DFT results

r²SCAN gives Nb5Pd4Au(110) surface (space group #123) (t_film = 3.9 Å) a WF of 4.14 eV. vdW-DF3-opt2 predicts that a (11-20) thin film of Zr3C (≈8-Å-thick layer) has a WF of 3.43 eV. GGA-PBEsol gives IrPd3As8(0001) surface (space group #148) (t_film = 6.9 Å) (remark: doubtful: the cells may differ in a second way, such as a distortion that only some of them made, so their differences needn't come from the stated change) a WF of 4.81 eV. r²SCAN predicts that a (001) thin film of HfGe (ca. 10 Å thick, outermost germanium exchanged for nickel) has a WF of 4.04 eV. HSE predicts that CaNi2Ga2(100) surface (space group #139) (t_film = 8.1 Å) has a WF of 3.85 eV. r²SCAN gives the (110) surface of HfIrCuAl (space group F-43m) (6.6 Å film) a WF of 4.17 eV. GGA-PBEsol gives Sc3PdNi2(110) surface (space group #123) (t_film = 4.5 Å) a WF of 3.33 eV. GGA-PBEsol predicts that Ni2AuZn(100) surface (space group #59) (t_film = 10.6 Å) has a WF of 5.11 eV. GGA-PBEsol predicts that RhIn2(111) surface (space group #225) (t_film = 3.6 Å) has a WF of 4.26 eV. GGA-PBEsol predicts that the (001) surface of Ru2Ni (space group Cmcm) (10.5 Å film) has a WF of 5.21 eV. r²SCAN predicts that Co2PdNi(11-20) surface (space group #187) (t_film = 5.1 Å) has a WF of 4.43 eV. HISS gives the (110) surface of Pd2InAl (space group P4/mmm) (4.3 Å film) (remark: doubtful) a WF of 4.56 eV. TM predicts that BaIr2Sn2(101) surface (space group #139) (t_film = 4.2 Å) has a WF of 4.16 eV. HSE gives Zr6ZnSb2(10-10) surface (space group #189) (t_film = 13.2 Å) a WF of 3.59 eV. BEEF-vdW gives a (11-20) thin film of HfN (≈8-Å-thick layer) a WF of 3.85 eV. r²SCAN gives Nb3CN2(001) surface (space group #71) (t_film = 18.8 Å) a WF of 3.22 eV.